Computed values

With hybrid DFT (HSE06), we obtain for AlRuTi<sub>6</sub>C<sub>4</sub> (P-6m2) a density of states within about 0.4 eV of the Fermi level of 0.294 states/eV per atom.
With DFT (PBEsol), we obtain for InSnRbBr<sub>4</sub>Cl<sub>2</sub> (C2) (biaxially strained by -2.4% in the (001) plane) (remark: without LO-TO splitting) a top optical phonon of 236 cm⁻¹.
With DFT (r2SCAN), we obtain for AlGa<sub>4</sub>As<sub>3</sub>N<sub>2</sub> (C2) (pressurized to 4 GPa) a volume of 16.6 Å³ per atom.
With rVV10, we obtain for Ga<sub>6</sub>Se<sub>5</sub>S (P3m1) (+2.4% strain along the [1-100] axis, no transverse cell relaxation) (remark: without LO-TO splitting) a top optical phonon of 296 cm⁻¹.
Calculations on AgBS<sub>2</sub> (I-42d) with PET-OMAD-S (machine-learned potential) yield an energy of formation of -0.30 eV per atom.
With EAM (force field), we obtain for AuPt<sub>5</sub> (P4/mmm) (biaxially strained by -2.4% in the (001) plane) (remark: without LO-TO splitting) a top optical phonon of 147 cm⁻¹.
With DFT (r2SCAN), we obtain for monoclinic silver carbonate an elastic Debye temperature of 242.7 K.
With SCAN0, we obtain for CdLiSeI (R3m) (at the lattice parameters of LiHgSeI) a computed band gap of 3.24 eV.
Calculations on MnHfBr6 (R-3) with DFT (r2SCAN) yield a net moment of 0.00 μB per atom.
With DFT (PBEsol), we obtain for Ca2NI (P63/mmc) (at 1 GPa) (remark: without LO-TO splitting) a top optical phonon of 470 cm⁻¹.
Calculations on Cu<sub>2</sub>MgB<sub>2</sub> (I4/mmm) with HISS+SOC yield a density of states within about 0.2 eV of the Fermi level of 0.193 states/eV per atom.
With MS2, we obtain for TiW<sub>2</sub> (Cmmm) a computed band gap of 0.00 eV.
With hybrid DFT (HSE06), we obtain for CaLiP (P-62m) a computed smallest direct gap of 2.194 eV and a hole mass (harmonic mean over directions) of 0.352 m_e.
Calculations on SnAuIn (F-43m) with PET-OMat-S (machine-learned potential) yield a volume of 25.6 Å³ per atom.
Calculations on In2Al2P3As (R3m) (-1.5% biaxial strain in the (0001) plane) with DFT (r2SCAN) yield an energy relative to the unstrained cell of 5.453 meV/atom and a mean in-plane stress, positive in tension of -2.511 GPa.
Calculations on Li2B (R-3m) with r²SCAN+D3(BJ) yield an energy of formation of -0.12 eV per atom.